[PBEsol+D3(BJ)] orthorhombic ordered Ga0.75Al0.25P0.25As0.75 (Amm2), +1.5% biaxial strain in the (001) plane: lowest zone-centre optic mode frequency (negative when imaginary) = 56.75 cm-1
[r2SCAN meta-GGA] rhombohedral ordered MgS0.2Se0.2Te0.6 (R3m), -1.6% uniaxial strain along [0001]: lowest zone-centre optic mode frequency (negative when imaginary) = 29.41 cm-1, average ε_∞ = 4.672, directionally averaged long-wavelength refractive index = 2.162, refractive index difference n_e − n_o = -0.013
[DFT (PBEsol)] tetragonal Hf2GeN4 (I-42d), -1.2% uniaxial strain along [001]: lowest zone-centre optic mode frequency (negative when imaginary) = 79.28 cm-1, average ε_∞ = 7.836, directionally averaged long-wavelength refractive index = 2.799, refractive index difference n_e − n_o = 0.104
[r²SCAN+D3(BJ)] trigonal ordered Mg0.25Zn0.75Se0.5Te0.5 (P3m1): lowest zone-centre optic mode frequency (negative when imaginary) = 30.76 cm-1, average ε_∞ = 6.407, directionally averaged long-wavelength refractive index = 2.531
[DFT (PBEsol)] cubic Na2LiMoF6 (Fm-3m): lowest zone-centre optic mode frequency (negative when imaginary) = -128.8 cm-1
[HSEsol] rhombohedral MgY2HfO6 (R-3): lowest zone-centre optic mode frequency (negative when imaginary) = 130.0 cm-1
[DFT (PBEsol)] Fr2RhF5 (P4/mmm), -3% biaxial strain in the (001) plane, other dimensions held: lowest zone-centre optic mode frequency (negative when imaginary) = -83.73 cm-1
[r2SCAN meta-GGA] orthorhombic TaPd3 (Pmmn): lowest zone-centre optic mode frequency (negative when imaginary) = 93.54 cm-1
[DFT (PBEsol)] BaTiO3 (Amm2): lowest zone-centre optic mode frequency (negative when imaginary) = -72.84 cm-1, average ε_∞ = 6.054, directionally averaged long-wavelength refractive index = 2.461; vs experiment: refractive index 2.395 (orthorhombic, at 589 nm, least principal value); BaTiO3 (P4mm): electronic permittivity 5.76 (square of refractive index)
[DFT (PBEsol)] trigonal CsLiGeF6 (P312), +3% biaxial strain in the (0001) plane: lowest zone-centre optic mode frequency (negative when imaginary) = 44.71 cm-1
[r2SCAN meta-GGA] monoclinic SrSb3 (C2/m): lowest zone-centre optic mode frequency (negative when imaginary) = 24.84 cm-1
[PET-OMAD-S (machine-learned potential)] tetragonal AuGaSiSe4 (I-4): lowest zone-centre optic mode frequency (negative when imaginary) = 34.05 cm-1
[r2SCAN meta-GGA] monoclinic Sr6Se3TeS2 (C2/m): lowest zone-centre optic mode frequency (negative when imaginary) = 61.17 cm-1
[DFT (PBEsol)] rhombohedral Al4BP5 (R3m): lowest zone-centre optic mode frequency (negative when imaginary) = 70.16 cm-1
[MACE-MPA-0 (machine-learned potential)] tetragonal Sr2SbBr (P4/mmm): lowest zone-centre optic mode frequency (negative when imaginary) = 42.51 cm-1
[DFT-LDA] cubic MgYPdRh (F-43m): lowest zone-centre optic mode frequency (negative when imaginary) = 119.4 cm-1
[DFT (PBEsol)] hexagonal ordered SrAg3Al0.5Ga1.5 (P-6m2): lowest zone-centre optic mode frequency (negative when imaginary) = 57.16 cm-1
[HSE06 hybrid DFT] cubic Nb6IrAl (Pm-3): lowest zone-centre optic mode frequency (negative when imaginary) = 124.2 cm-1
[r²SCAN+D4] tetragonal BeCu2SiS4 (I-42m): lowest zone-centre optic mode frequency (negative when imaginary) = 111.2 cm-1, average ε_∞ = 6.613, directionally averaged long-wavelength refractive index = 2.571
[DFT (PBEsol)] orthorhombic CuIrGeS4 (Imma): lowest zone-centre optic mode frequency (negative when imaginary) = 95.00 cm-1
[rVV10] trigonal GeSn2S2Se4 (P3m1), on the lattice of NbSn2S2Se4: lowest zone-centre optic mode frequency (negative when imaginary) = 20.27 cm-1
[DFT (PBEsol)] FeB2O4 (C2/c) (remark: not the ground state): lowest zone-centre optic mode frequency (negative when imaginary) = 184.0 cm-1
[HSE06 hybrid DFT] rhombohedral MgBeZn2Te4 (R3m), -2.4% biaxial strain in the (10-10) plane: lowest zone-centre optic mode frequency (negative when imaginary) = 31.64 cm-1
[HISS] cubic NbIrAgAl (F-43m): lowest zone-centre optic mode frequency (negative when imaginary) = 101.5 cm-1